DFT results

Calculations on the reaction Ti(CH3)Cl3* → Ti(CH3)Cl2* + Cl* on Si-terminated C54-TiSi2(111) precovered with 17.6 Ti per nm² (1.36 nm² cell) with harmonic transition-state theory on rev-vdW-DF2 (remark: this method missed its lab check on clean surfaces' barriers; the program warned about an electronic state; it may split as it lands; may be too fast, as any rise to the separated fragments isn't counted) yield a lg(k_fwd/s⁻¹) at 200 °C of 10.7, a lg(k_fwd/s⁻¹) at 300 °C of 11.1 and a lg(k_fwd/s⁻¹) at 400 °C of 11.4.

With harmonic transition-state theory on optB88-vdW//rev-vdW-DF2, we obtain for the reaction CH3CH2I* → CH2CH2I* + H* on Ru(0001) precovered with 2.9 CH2CHCH2 per nm² (1.02 nm² cell) (remark: the same calculation in rev-vdW-DF2 missed its lab check on clean surfaces' barriers) a lg(k_fwd/s⁻¹) at 200 °C of 2.4, a lg(k_fwd/s⁻¹) at 300 °C of 4.1 and a lg(k_fwd/s⁻¹) at 400 °C of 5.3.

With harmonic transition-state theory on rev-vdW-DF2, we obtain for HCOOH(ads) → HCOO(ads) + H(ads) on acetylacetonate-covered Mo(110) (2.3 ligands/nm²) (1.75 nm² cell, acac: acetylacetonate) (remark: this method missed its lab check on clean surfaces' barriers; the layer has a lower arrangement that the search missed) a lg(k_fwd/s⁻¹) at 200 °C of 10.9, a lg(k_fwd/s⁻¹) at 300 °C of 11.3, a lg(k_fwd/s⁻¹) at 400 °C of 11.6 and a log10(k_rev/s⁻¹) at 300 °C, per site at unit coverages of 0.7.

With harmonic transition-state theory on RPBE//rev-vdW-DF2, we obtain for the elementary step Rh(cod)(ads) + O(ads) → Rh(ads) + cyclo[CH(O)CH2CH2CHCHCH2CH2CH](ads) on Rh(100) (cod: 1,5-cyclooctadiene) (remark: the saddle is only one stage's, and another may be higher; DFT didn't follow the whole path) a log10 of the forward reaction rate per site in s⁻¹ at unit coverages and 200 °C of -14.9, a log10 of the forward reaction rate per site in s⁻¹ at unit coverages and 300 °C of -10.3, a log10 of the forward reaction rate per site in s⁻¹ at unit coverages and 400 °C of -7.1 and a log10(k_rev/s⁻¹) at 300 °C, per site at unit coverages of 3.8.

With harmonic transition-state theory on optB88-vdW//rev-vdW-DF2, we obtain for the reaction CCHCHCHCO* → CCHCHCHC* + O* on Pt(111) (remark: the same calculation in rev-vdW-DF2 missed its lab check on barriers) a lg(k_fwd/s⁻¹) at 200 °C of -9.8, a lg(k_fwd/s⁻¹) at 300 °C of -5.8, a lg(k_fwd/s⁻¹) at 400 °C of -2.9 and a log10(k_rev/s⁻¹) at 300 °C, per site at unit coverages of -1.3.

With harmonic transition-state theory on RPBE//rev-vdW-DF2, we obtain for the decomposition of adsorbed Ni(CH3N(CH2)CH2CH2N(CH3)CH3)Cl2 to adsorbed NiCl2 and CH3N(CH2)CH2CH2N(CH3)CH3 species on the Al/Ni-terminated (110) surface of NiAl a lg(k_fwd/s⁻¹) at 200 °C of 10.6, a lg(k_fwd/s⁻¹) at 300 °C of 11.1, a lg(k_fwd/s⁻¹) at 400 °C of 11.4 and a log10(k_rev/s⁻¹) at 300 °C, per site at unit coverages of 10.2.

Calculations on the reaction Al(N(CH3)2)I2* → AlI2* + N(CH3)2* on Al/Cu-terminated θ-CuAl2(101) with harmonic transition-state theory on optB88-vdW//rev-vdW-DF2 (remark: the same calculation in rev-vdW-DF2 missed its lab check on barriers) yield a lg(k_fwd/s⁻¹) at 200 °C of 7.1, a lg(k_fwd/s⁻¹) at 300 °C of 8.2, a lg(k_fwd/s⁻¹) at 400 °C of 9.0, a log10(k_rev/s⁻¹) at 300 °C, per site at unit coverages of 11.7 and a log10 of the reactive sticking coefficient at 300 °C of 0.0.

Calculations on the reaction Ir(EtCp)(cod)* → Ir(cyclo[C(CHCH3)CHCHCHCH])(cod)* + H* on Ir(211) precovered with 7.7 NH per nm² (1.82 nm² cell, cod: 1,5-cyclooctadiene) with harmonic transition-state theory on rev-vdW-DF2 (remark: this method missed its lab check on clean surfaces' barriers; an adsorbed state may be short-lived; may be too fast, as any rise to the separated fragments isn't counted) yield a lg(k_fwd/s⁻¹) at 200 °C of -1.0, a lg(k_fwd/s⁻¹) at 300 °C of 1.5 and a lg(k_fwd/s⁻¹) at 400 °C of 3.2.

Calculations on the reaction MoP(PF3)* → MoP* + PF3* on Mo/N-terminated β-Mo2N(001) with harmonic transition-state theory on RPBE//rev-vdW-DF2 (remark: an earlier saddle may be higher; further bonds break past the saddle) yield a lg(k_fwd/s⁻¹) at 200 °C of 6.5, a lg(k_fwd/s⁻¹) at 300 °C of 7.6, a lg(k_fwd/s⁻¹) at 400 °C of 8.4 and a log10(k_rev/s⁻¹) at 300 °C, per site at unit coverages of 9.1.

With harmonic transition-state theory on r2SCAN+rVV10//rev-vdW-DF2, we obtain for the reaction Ni(tmeda)Cl2* + H* → Ni(tmeda)Cl* + HCl* on Al-terminated Ni2Al3(10-11) (tmeda: tetramethylethylenediamine) (remark: the same calculation in rev-vdW-DF2 missed its lab check on barriers; the path may rise further; only an estimate, as no saddle converged) a log10 of the forward reaction rate per site in s⁻¹ at unit coverages and 200 °C of -19.2, a log10 of the forward reaction rate per site in s⁻¹ at unit coverages and 300 °C of -13.2, a log10 of the forward reaction rate per site in s⁻¹ at unit coverages and 400 °C of -9.1 and a log10(k_rev/s⁻¹) at 300 °C, per site at unit coverages of 0.8.

With harmonic transition-state theory on rev-vdW-DF2, we obtain for RuCl2(CO)3(ads) → RuCl2(CO)2(ads) + CO(ads) on the Al-terminated (100) surface of RuAl at a CH3CH(CH2)CH3 precoverage of 1.9 nm⁻² (1.07 nm² cell) (remark: this method missed its lab check on clean surfaces' barriers; it may split as it lands; may be too fast, as any rise to the separated fragments isn't counted) a lg(k_fwd/s⁻¹) at 200 °C of 3.2, a lg(k_fwd/s⁻¹) at 300 °C of 4.6 and a lg(k_fwd/s⁻¹) at 400 °C of 5.6.

With harmonic transition-state theory on r2SCAN+rVV10//rev-vdW-DF2, we obtain for the reaction SiFCH3* → SiCH3* + F* on Mo/Si-terminated tetragonal MoSi2(110) (remark: the same calculation in rev-vdW-DF2 missed its lab check on barriers) a lg(k_fwd/s⁻¹) at 200 °C of 7.4, a lg(k_fwd/s⁻¹) at 300 °C of 8.3, a lg(k_fwd/s⁻¹) at 400 °C of 8.8 and a log10(k_rev/s⁻¹) at 300 °C, per site at unit coverages of 8.2.

Calculations on SiF2* dissociation to SiF* + F* on the CoSi2(110) surface exposing both Co and Si with harmonic transition-state theory on r2SCAN+rVV10//rev-vdW-DF2 (remark: the same calculation in rev-vdW-DF2 missed its lab check on barriers) yield a lg(k_fwd/s⁻¹) at 200 °C of 4.3, a lg(k_fwd/s⁻¹) at 300 °C of 5.7, a lg(k_fwd/s⁻¹) at 400 °C of 6.7, a log10(k_rev/s⁻¹) at 300 °C, per site at unit coverages of 3.4 and a log10 of the reactive sticking coefficient at 300 °C of 0.0.

With harmonic transition-state theory on RPBE//rev-vdW-DF2, we obtain for the reaction Co(tmeda)Cl2* → Co(CH3N(CH2)CH2CH2N(CH3)CH3)Cl2* + H* on Co/Si-terminated CoSi(100) precovered with 5.1 CH3 per nm² (1.56 nm² cell, tmeda: tetramethylethylenediamine) (remark: the barrier may be too low, as DFT didn't follow the whole path; may be too fast, as any rise to the separated fragments isn't counted; the reactant is unbound in this method, so this means little) a lg(k_fwd/s⁻¹) at 200 °C of -2.1, a lg(k_fwd/s⁻¹) at 300 °C of 0.6 and a lg(k_fwd/s⁻¹) at 400 °C of 2.6.

Calculations on the reaction cyclo[C(CH3)(SiI2)CHCHCHCH]* → (MeCp)* + SiI2* on Si-terminated ZrSi2(021) (axes c < a < b) with harmonic transition-state theory on r2SCAN+rVV10//rev-vdW-DF2 (remark: the same calculation in rev-vdW-DF2 missed its lab check on barriers) yield a lg(k_fwd/s⁻¹) at 200 °C of 10.1, a lg(k_fwd/s⁻¹) at 300 °C of 10.8, a lg(k_fwd/s⁻¹) at 400 °C of 11.4 and a log10(k_rev/s⁻¹) at 300 °C, per site at unit coverages of 2.1.

With harmonic transition-state theory on RPBE//rev-vdW-DF2, we obtain for the reaction Si2H6* + Cl* → SiH3SiH2* + HCl* on Si-terminated MnP-type RhSi(011) (axes b < a < c) precovered with 8.8 Cl per nm² (1.58 nm² cell) (remark: an adsorbed state may be short-lived; a lower minimum lies just before the saddle; DFT didn't follow the whole path) a log10 of the forward reaction rate per site in s⁻¹ at unit coverages and 200 °C of -5.0, a log10 of the forward reaction rate per site in s⁻¹ at unit coverages and 300 °C of -2.3 and a log10 of the forward reaction rate per site in s⁻¹ at unit coverages and 400 °C of -0.4.

With harmonic transition-state theory on optB88-vdW//rev-vdW-DF2, we obtain for the reaction Mo((CH3)3CN)2(N(CH3)2)2* → Mo((CH3)3CN)2(N(CH3)2)* + N(CH3)2* on Si-terminated Mo5Si3(110) (remark: the same calculation in rev-vdW-DF2 missed its lab check on barriers; the barrier may be far too high, as the top wasn't joined to the reactant; no saddle, as the path falls straight to the products) a lg(k_fwd/s⁻¹) at 200 °C of 7.9, a lg(k_fwd/s⁻¹) at 300 °C of 8.6, a lg(k_fwd/s⁻¹) at 400 °C of 9.1, a log10(k_rev/s⁻¹) at 300 °C, per site at unit coverages of -2.0 and a log10 of the reactive sticking coefficient at 300 °C of 0.0.

Calculations on AlCl3* → AlCl2* + Cl* on Al/Co-terminated CoAl(110) with 6.6 preadsorbed CO per nm² (0.91 nm² cell) with harmonic transition-state theory on RPBE//rev-vdW-DF2 (remark: the layer rearranges into a higher form than its reference, and a lower one may exist; the saddle has no imaginary mode on a rigid slab; may be too fast, as any rise to the separated fragments isn't counted; the reactant is unbound in this method, so this means little) yield a lg(k_fwd/s⁻¹) at 200 °C of 0.2, a lg(k_fwd/s⁻¹) at 300 °C of 2.4 and a lg(k_fwd/s⁻¹) at 400 °C of 3.9.

Calculations on the elementary step SiH3Cl* → SiH3* + Cl* on tetragonal WSi2(112) (Si termination) with N(CH3)2 pre-adsorbed at 4.0 per nm² (1.24 nm² cell) with harmonic transition-state theory on r2SCAN+rVV10//rev-vdW-DF2 (remark: the same calculation in rev-vdW-DF2 missed its lab check on clean surfaces' barriers; the barrier may be too high, as the path starts above the reactants' lowest state) yield a lg(k_fwd/s⁻¹) at 200 °C of -3.6, a lg(k_fwd/s⁻¹) at 300 °C of -1.0, a lg(k_fwd/s⁻¹) at 400 °C of 0.8, a log10(k_rev/s⁻¹) at 300 °C, per site at unit coverages of -7.5 and a base-10 logarithm of the reaction probability per incident gas molecule at 300 °C, if not blocked by the layer of -13.7.

With harmonic transition-state theory on r2SCAN+rVV10//rev-vdW-DF2, we obtain for Ti(CH3)* dissociation to Ti(CH2)* + H* on the Ti5Si3(0001) surface exposing both Si and Ti (remark: the same calculation in rev-vdW-DF2 missed its lab check on barriers; run without spin, with rev-vdW-DF2's change with spin added; the program warned about an electronic state) a lg(k_fwd/s⁻¹) at 200 °C of 5.2, a lg(k_fwd/s⁻¹) at 300 °C of 6.4, a lg(k_fwd/s⁻¹) at 400 °C of 7.4 and a log10(k_rev/s⁻¹) at 300 °C, per site at unit coverages of -2.4.

Calculations on Pt(CH3)2(CO)2* scission to Pt(CH2)(CH3)(CO)2* + H* on Si-terminated PtSi (011) (axis convention b < a < c) precovered by 17.7 Pt nm⁻² (1.58 nm² cell) with harmonic transition-state theory on rev-vdW-DF2 (remark: this method missed its lab check on clean surfaces' barriers; an adsorbed state may be short-lived; it may split as it lands; the surface itself rearranges; only an estimate, as no saddle converged; may be too fast, as any rise to the separated fragments isn't counted) yield a lg(k_fwd/s⁻¹) at 200 °C of 8.6, a lg(k_fwd/s⁻¹) at 300 °C of 9.2 and a lg(k_fwd/s⁻¹) at 400 °C of 9.7.

Calculations on the reaction Al(acac)(CH3)* → Al(CH3)* + acac* on Al/Cu-terminated η2-CuAl(001) (axes b < c < a) (acac: acetylacetonate) with harmonic transition-state theory on rev-vdW-DF2 (remark: this method missed its lab check on barriers) yield a lg(k_fwd/s⁻¹) at 200 °C of -3.6, a lg(k_fwd/s⁻¹) at 300 °C of -0.3, a lg(k_fwd/s⁻¹) at 400 °C of 2.1 and a log10(k_rev/s⁻¹) at 300 °C, per site at unit coverages of 8.1.

With harmonic transition-state theory on RPBE//rev-vdW-DF2, we obtain for the reaction Zr(MeCp)* → Zr* + (MeCp)* on Al-terminated D023-ZrAl3(110) a lg(k_fwd/s⁻¹) at 200 °C of -13.2, a lg(k_fwd/s⁻¹) at 300 °C of -8.8, a lg(k_fwd/s⁻¹) at 400 °C of -5.7 and a log10(k_rev/s⁻¹) at 300 °C, per site at unit coverages of 8.2.

Calculations on the splitting of surface-bound SiH2I2 into surface-bound SiH2I and I on the Ni/Si-terminated (111) face of NiSi already carrying 6.9 adsorbed chlorine atoms per square nanometer (1.16 nm² cell) with harmonic transition-state theory on optB88-vdW//rev-vdW-DF2 (remark: the same calculation in rev-vdW-DF2 missed its lab check on clean surfaces' barriers; it may split as it lands; the barrier may be too low, as DFT didn't follow the whole path) yield a lg(k_fwd/s⁻¹) at 200 °C of -2.2, a lg(k_fwd/s⁻¹) at 300 °C of 0.4 and a lg(k_fwd/s⁻¹) at 400 °C of 2.2.